Computed values

Task: estimate the r2SCAN meta-GGA result for CuSn3 in Pm-3m (remark: doubtful: it includes the strain energy of another functional's geometry).
Answer: formation energy 0.39 eV per atom

Task: estimate the HSE06@PBE result for MgCd2HgTe4 in Pm (-2.25% strain along the [010] axis, no transverse cell relaxation).
Answer: theoretical minimum direct band gap 1.431 eV

Q: What does HSE06@PBE give for Cd2SSe in P3m1?
A: The theoretical electronic band gap is 1.55 eV.

Q: What does DFT (PBE) give for AuCuSn2 in Pmma (-1.5% uniaxial deformation along [010])?
A: The volume is 21.6 Å3/atom.